DFT results

GGA-PBEsol gives Sc₃Al₃PNO₆ in #8 (remark: doubtful: the cell and its end members may not have kept one structure) an E_mix (ref. Sc₃Al₃N₂O₆ and Sc₃Al₃P₂O₆, both C2/m) of 29.21 meV per atom.